Computed values

Crystal & Space group & Case & Theory & Magnetic moment per atom [μB/atom] \\
\hline
NbNiSi$_{2}$ & I$\bar{4}$m2 & cell parameters taken from NbNiAl$_{2}$ & GGA-PBEsol & 0.00 \\
K$_{3}$NaMnCl$_{6}$ & R$\bar{3}$c & in the ferromagnetic phase & PBE+U & 0.45 \\
NbZrTiO$_{6}$ & P3m1 & - & MS2 & 0.11 \\
KCrAs$_{2}$O$_{7}$ & C2 & (001)-plane biaxial strain: -4.5% & revTPSS & 0.27 \\